DFT results

amorphous InGaZnO4 generated with a cooling rate of 3 K/ps, metal with a share of the trapped electrons at interstitial H (charge -1; with two electrons trapped on metals) / LAK ΔSCF on r²SCAN geometries (remark: not checked against measurements; a learned potential made the glass; some sites may ionize in a larger cell; most sites include a lasting rearrangement of the glass; most sites are probably less stable than at charge +1) / scatter (1σ) of the core-level Ga 2p binding-energy shift (over 10 sites where that is Ga): 0.31 eV / scatter (1σ) of the core-level Zn 2p binding-energy shift (over 5 sites where that is Zn): 0.13 eV
the aqueous cleavage of the Hf-O bond of Hf(OH)2F-OHf(OH)3 (a cluster model of HfO2) by H2O2 (keeping its O-O bond), 3 further explicit waters, etchant at 1 mol/L, a path on which the metal first binds the new group / LC-ωPBE-D3(BJ)/SMD//B3LYP-D4 (remark: this method missed its lab check; the change with temperature is unreliable; the metal has fewer neighbors than in many solids, so may react far more easily than its film; the metal may hold too few waters; ωB97M-V's barriers on metals are below measured ones; forms with a further bridge, which can be much lower, were left out) / log10 of the Eyring rate per bond in s⁻¹ (80 °C, 1 mol/L of etchant): 4.4
regular Si-Si bond near the interface of SiO2 on relaxed Si0.25Ge0.75(001), 0.7 Å into the Si0.25Ge0.75 from interface 2, total charge 0, reaction: Si-Si + H2 → Si-H + H-Si / HISS (remark: one path at one site in one model; not checked against measurements) / reaction energy (final less initial state): -0.39 eV
aqueous acid attack by H3O⁺ on cluster-modeled Ta2O5 (TaO(OH)2-OTaO(OH)2) with hydrolytic Ta-O bond rupture, 1 further explicit water, etchant at 1 mol/L, hydrolysis / LC-ωPBE-D3(BJ)/SMD//B3LYP-D4 (remark: this method missed its lab check; in ωB97M-V/SMD it lies below a neighboring minimum, so is no barrier from that side; includes the metal's uptake of water; the metal may hold too few waters; with so few waters the separated reactants lie too high, so the etchant seems too reactive; forms with a further bridge, which can be much lower, were left out) / Gibbs energy of the transition state relative to the separated reactants (Ta-O breaks, 25 °C): -2.2 kJ/mol
AlAu2Zr3 [Fd-3m, No. 227], r2SCAN-relaxed structure / r2SCAN / mean Fermi velocity: 2.11 ×10⁵ m/s
Pt(MeCp)Me3 adsorbed on fluorinated monoclinic ZrO2(-111), with 18.0 F per nm², undissociated, 0.75 molecules/nm² / r²SCAN+rVV10 (remark: the surface is metastable, as it has a lower form; a bond of the surface opens) / shortest bond from adsorbate H to surface Zr: 2.53 Å / largest change in Pt-C bond length on adsorption: -0.056 Å / largest change in C-H bond length on adsorption: 0.016 Å / largest change in C-C bond length on adsorption: 0.010 Å
an α-In2Se3-type monolayer of In2S3, at -1% biaxial strain, relaxed from a polar start, fourfold metal below and sixfold above / LDA (remark: not checked against measurements; another form is lower than the polar one) / valence band maximum relative to the vacuum above: -7.113 eV / conduction band minimum relative to the vacuum above: -5.952 eV
the gas-phase dissociative ionization e⁻ + WOCl4(OMe2) → WCl4(OMe2) + O⁺ + 2 e⁻ / B2GP-PLYP-D3(BJ)//ωB97X-D3(BJ) (remark: not checked against measurements) / thermochemical threshold energy at 0 K: 19.95 eV
amorphous In-Zn oxide (In:Zn = 1:1), In atom (bonded to 5 O at 2.08 to 2.18 Å), defect-free, quenched sample 2 / r²SCAN with semicore states (remark: such values missed their lab check, which had only other elements; a learned potential made the glass; the sign means little, as η is near 1) / quadrupole coupling C_Q of ¹¹⁵In: 196 MHz
third transition state in the aqueous oxidation of the Ge-Si bond of Ge(GeH3)(SiH3)(OH)-SiH3 (a cluster model of SiGe) by HO2⁻, 3 further explicit waters, etchant at 1 mol/L, multistep oxidation; at this point: Ge-O forms and O-O breaks / ωB97M-V/SMD//B3LYP-D4 / intrinsic atomic orbital charge on the central Ge: 0.02 e / intrinsic atomic orbital charge on the leaving Si: 1.01 e / Ge-O Wiberg bond order (forming bond): 0.12
Al2Si2Y [P-3m1, No. 164], r2SCAN-relaxed structure / r²SCAN with spin–orbit coupling + Boltzmann transport with a constant mean free path (remark: not checked against measurements) / transverse orbital magnetoresistance Δρ/ρ (averaged over three axes, with field times mean free path at 100 T nm): 0.73 % / transverse orbital magnetoresistance Δρ/ρ (averaged over three axes, with field times mean free path at 1000 T nm): 28 % / longitudinal orbital magnetoresistance Δρ/ρ (averaged over three axes, with field times mean free path at 100 T nm): 0.63 % / longitudinal orbital magnetoresistance Δρ/ρ (averaged over three axes, with field times mean free path at 1000 T nm): 29 %
amorphous In-Zn oxide (In:Zn = 1:5), In atom (bonded to 5 O; 2.32 Å from the defect) at an O vacancy (charge +2; the missing O was bonded to 3 In; nearest metals In at 2.1 Å, In at 2.3 Å, In at 2.9 Å, Zn at 2.9 Å and Zn at 3.1 Å) / HSE06 on r²SCAN geometries (remark: such values missed their lab check, which had only other elements; a learned potential made the glass; includes a lasting rearrangement of the glass) / quadrupole coupling C_Q of ¹¹⁵In: -253 MHz
W-on-S substitutional defect in suspended monolayer 2H-WS2 subjected to 4% equibiaxial tension / dielectric-dependent range-separated hybrid r²SCAN / most stable charge with Fermi level in mid gap: 0.00 e / highest stable charge: 1 e / lowest stable charge: -1 e
CH3NH adsorbed on Al-terminated RuAl(100) / rev-vdW-DF2 / shortest bond from adsorbate N to surface Al: 2.05 Å / C-H bond length within the adsorbate: 1.10 Å / C-N bond length within the adsorbate: 1.48 Å / N-H bond length within the adsorbate: 1.03 Å
RhF3(ads) → RhF2(ads) + F(ads) on the Rh(111) surface / harmonic transition-state theory on rev-vdW-DF2 (remark: this method missed its lab check on barriers; the saddle is mainly another motion than the bond's breaking) / log10 of the forward rate constant in s⁻¹ (200 °C): 7.3 / log10 of the forward rate constant in s⁻¹ (300 °C): 8.3 / log10 of the forward rate constant in s⁻¹ (400 °C): 8.9 / log10 of the backward rate constant in s⁻¹ (300 °C, per site at unit coverages): 7.6
fluorinated (10-10)-oriented wurtzite ZnO, fluorine areal density 11.9×10¹⁴ cm⁻², reaction Zn* + 2 F* + HCOOH(g) → Zn vacancy + ZnF(HCOO)(g) + HF(g) at a top Zn atom (originally bonded to 4 F and 1 O), in-plane supercell area: 1.34 nm2 / HSE06-D3(BJ)//r²SCAN+rVV10 (remark: r2SCAN+rVV10 missed its lab check on which materials etch; the surface is metastable, as it has a lower form) / overall reaction energy per atom removed: 2.41 eV
the gas-phase dissociation MnH(CO)3 → MnH(CO)2 + CO / PBE0-D3(BJ)//ωB97X-D3(BJ) (remark: not checked against measurements; a ground state's spin is unsure) / bond dissociation energy at 0 K: 1.08 eV
CH3CCH* on Mo(110) / r²SCAN+rVV10//rev-vdW-DF2 (remark: the same calculation in rev-vdW-DF2 missed its lab check) / adsorption energy (negative if bound): -4.36 eV / formation energy (against CH4(g) and H2(g)): 0.95 eV
AlHMe2 adsorbed on amorphous SiO2 with 4.1 OH per nm², coverage 0.69 per nm², reacted: split into AlC2H6 (on O) and H (on Si), 1 Al-H bond opened / rev-vdW-DF2//r²SCAN+rVV10 (remark: the same calculation in r2SCAN+rVV10 missed its lab check; one small patch, and a learned potential made the glass; counts from the monomer, though the vapour can be largely dimers; the surface is metastable, as it has a lower form; other products may be lower) / reactive adsorption energy from the gas (negative if exothermic): -1.99 eV
bare W(110), reaction Hf(OiPr)4 → Hf(OiPr)3* + OiPr* (Hf(OiPr)4 = tetraisopropoxohafnium) at a full inhibitor layer of (dimethylamino)trimethylsilane (bound by SiMe3(NMe2) → SiC5H14N* + ½ H2; 2.0 per nm²), 1.48 nm² cell / optB88-vdW//r²SCAN+rVV10 (remark: not checked against measurements; the inhibitors move aside, over an unknown barrier) / transition-state energy (relative to the separated reactants): 1.95 eV / activation barrier (from the adsorbed state): 3.05 eV / shift of the transition-state energy by the inhibitor (inhibited less uninhibited surface, each at its best site): 5.01 eV
gas-phase reaction Ru(EtCp)Me(CO)2 → Ru(EtCp)Me(CO) + CO / a collision-limit estimate on ωB97M(2)//PBE0-D3(BJ) (remark: not checked against measurements) / log10 of an upper bound on the high-pressure rate constant in s⁻¹ (200 °C): -4.6 / log10 of an upper bound on the high-pressure rate constant in s⁻¹ (300 °C): -0.6 / log10 of an upper bound on the high-pressure rate constant in s⁻¹ (400 °C): 2.2
a-Al2O3 with a surface OH coverage of 7.2 per nm², reaction [C6H13S]* + MoO2Cl2 → Cl* + [C6H13S]MoO2Cl at a full inhibitor layer of hexanethiol (bound by HexSH + OH* → C6H13S* + H2O; 4.5 per nm²), less one molecule per cell,, 1.11 nm² periodic slab model / rev-vdW-DF2//r²SCAN+rVV10 (remark: not checked against measurements; one patch of a glass that a learned potential made; the separated products may be too high; the slab has a lower form) / reaction energy (from the separated reactants to the separated products): 0.31 eV
the gas-phase dissociative ionization e⁻ + CoS2 → CoS + S⁺ + 2 e⁻ / PBE0-D3(BJ)//ωB97X-D3(BJ) (remark: not checked against measurements; a ground state's spin is unsure) / thermochemical threshold energy at 0 K: 13.11 eV
β polymorph of Si3N4 with 6.0 NH2 and 6.0 NH per nm² on its (0001) facet, recoil ejection of NH from the surface, center-of-mass impulse on NH along the outward normal, with its N atom 2.35 Å below the highest atom and 2 N-Si bonds to the substrate, cell area 1.50 nm², T = 0 K / r²SCAN+rVV10 on r²SCAN geometries (remark: not checked against measurements) / frozen-atom removal energy (to take neutral NH far away with every atom frozen): 7.54 eV
O vacancy in the vicinity of the a-Al2O3/a-ZrO2 interface, 5.2 Å into the amorphous Al2O3 from interface 1, total charge +1, reaction: H in the O vacancy → the vacancy + H on a nearby anion / r2SCAN (remark: one path at one site in one model; not checked against measurements) / forward barrier: 1.49 eV / reverse barrier: 0.87 eV / reaction energy (final less initial state): 0.63 eV
Ga on As's site near the interface of pseudomorphic Al0.25Ga0.75As on GaAs(001), 4.9 Å into the Al0.25Ga0.75As from interface 1, at a site bonded to 1 Al + 3 Ga / HSE06 (remark: one site in one model; one charge is only metastable; not converged with the cell's size; this method missed its lab check; includes rebonding) / vertical level above valence band of GaAs (charge +2 to +1): 0.02 eV / relaxation energy after the vertical transition (charge +2 to +1): 0.23 eV / mass-weighted displacement ΔQ between the charge states (+2/+1): 4.2 amu^½ Å
amorphous In-Ga-Zn oxide (In:Ga:Zn = 1:3:2), In atom (bonded to 5 O; 2.95 Å from the defect) at an O vacancy holding two H (charge +2; as one H on metal and a hydroxyl; the missing O was bonded to 1 In, 1 Ga and 2 Zn; nearest metals Ga at 1.7 Å, Zn at 2.1 Å, Zn at 2.3 Å, In at 2.8 Å and Ga at 3.5 Å) / LAK on r²SCAN geometries (remark: such values missed their lab check, which had only other elements; a learned potential made the glass) / quadrupole coupling C_Q of ¹¹⁵In: -293 MHz
NiSi2 [Fm-3m, No. 225], freestanding 0.62 nm (111) film, 6 atomic planes, both surfaces ending in Si 0.78 Å above the adjacent Ni plane as cut, ordered N overlayer adsorbed on the upper surface at a coverage of 8 atoms nm⁻² / r2SCAN (remark: this method missed its lab check on elements' work functions; the adsorbed layer is unstable against desorbing as molecules) / work function (mean of the top and bottom faces): 5.72 eV
bare Ru(0001), reaction [C6H5N]H* + Ru(dmpd)2 → [C6H5N]Ru(dmpd)* + Hdmpd (Ru(dmpd)2 = bis(2,4-dimethylpentadienyl)ruthenium) at a full inhibitor layer of aniline (bound by aniline → C6H6N* + ½ H2; 1.9 per nm²), 1.57 nm² cell / optB88-vdW//r²SCAN+rVV10 (remark: not checked against measurements) / reaction energy (from the separated reactants to the adsorbed products): 0.73 eV
gas-phase ion-pair formation e⁻ + AlHEt2 → AlHEt⁺ + C2H5⁻ + e⁻ / ωB97M-V//ωB97X-D3(BJ) (remark: not checked against measurements) / thermochemical threshold energy at 0 K: 9.95 eV
Al(C2H5)Cp adsorbed on Al/Sc-terminated Al3Sc(111) / rev-vdW-DF2 (remark: some starts fell apart, so it may be short-lived) / net Bader charge on the adsorbate: -0.47 e / work function change on adsorption (one adsorbate per 1.16 nm²): -0.42 eV / highest harmonic wavenumber of the adsorbate: 3131 cm-1
α-Ge, P interstitial (P_{i}) / r2SCAN / distance from the P atom to its nearest neighbour, Ge (charge +1): 2.22 Å / distance from the P atom to its nearest neighbour, Ge (charge 0): 2.21 Å / distance from the P atom to its nearest neighbour, Ge (charge -1): 2.20 Å